When an As vacancy with added Cl near the Al$_{2}$O$_{3}$/As-terminated In$_{0.5}$Ga$_{0.5}$As(001) interface (distance from interface 1 1.1 Å, within In$_{0.5}$Ga$_{0.5}$As, upper (001) face ending in As and adjoining Al$_{2}$O$_{3}$) is calculated with HSE06 (remark: one site in one model; one charge is only metastable; the glass itself may hold the carrier; includes a wider rearrangement of the stack; its depth differs with its charge; this method missed its lab check), the Fermi level position above the In$_{0.5}$Ga$_{0.5}$As VBM where the stable charge state changes between +2 and 0 is 0.65 eV.